Calculated properties

crystal, symmetry, case, theory, remark, result, measured
CaCuO2, P4/mmm, -, rev-vdW-DF2, -, lowest optical phonon frequency at Γ (imaginary shown as negative) 142.3 cm⁻¹, -
In3Ga2As2P3, R3m, -, r²SCAN, -, average electron effective mass 0.06 mₑ, -
rhombohedral Al₄C₃, -, -, WC, -, calculated smallest direct gap 1.955 eV, -
Ba₄ZnCdAs₄, "Cm, #8", -, PBEsol, -, mean atomic volume 30.6 A^3/atom, -
Cs₂KCo₃Se₆, "C2/m, #12", -, r²SCAN, -, calculated band gap E_g 1.03 eV, -
MgZn₄O₅, "C2/m, #12", -, PBEsol, -, θ_D^el 545.2 K, -
KI2, C2/m, -, r²SCAN, without LO-TO splitting, highest-frequency Γ mode without LO–TO splitting 168 cm⁻¹, -
WMoRu₂, "Pmmm, #47", -, HSE06, -, formation energy per atom 0.09 eV atom⁻¹, -
W₃VSe₄Te₄, "Pmm2, #25", -, rVV10, without LO-TO splitting, highest-frequency Γ mode without LO–TO splitting 292 cm⁻¹, -
Pt₄SeS₃, "I4̄2m, #121", -, SG4, -, compression modulus 141 GPa, -
zinc blende AlP, -, "under uniaxial strain of +3.6% in the [111] direction, other dimensions fixed", LC-ωPBE, -, calculated smallest direct gap 8.484 eV, "unstrained AlP (zincblende, F-43m): smallest direct gap 3.58 eV (300 K)"
AlAg₂, "I4/mmm, #139", -, MS-PBEl, -, D(E) averaged from about 0.2 eV below to about 0.2 eV above E_F 0.214 states/eV per atom; avg. Fermi velocity v_F 12.12 10⁵ m/s, -
TiVW₂N₂, "Imm2, #44", -, HSE06, -, calculated band gap E_g 0.00 eV, -
MgCrF₆, "R3̄, #148", -, HSE06, -, lowest optical phonon frequency at Γ (imaginary shown as negative) 73.93 cm⁻¹, -
HfPt2Se4Te2, P-3m1, -, HISS, -, calculated band gap E_g 0.00 eV, -
SrNi3, R-3m, -, OFR2, -, formation energy per atom -0.04 eV atom⁻¹, -